Calculated properties

Calculations on Cd2TaN3 in Cmc21 with r2SCANh yield a net spin moment of 0.00 μB per atom.